First-principles data

Ru(cyclo[CCHCHCHCHCH]) adsorbed on Ru/Si-terminated CsCl-type RuSi(110) | rev-vdW-DF2 | smallest bond length between Ru of the adsorbate and Si of the surface: 2.37 Å | minimum Ru(ads)-Ru(surf) bond distance: 2.77 Å | smallest bond length between C of the adsorbate and Ru of the surface: 2.12 Å | longest Ru-C bond length in the adsorbate: 2.34 Å | d_max(C-C) within the adsorbate: 1.45 Å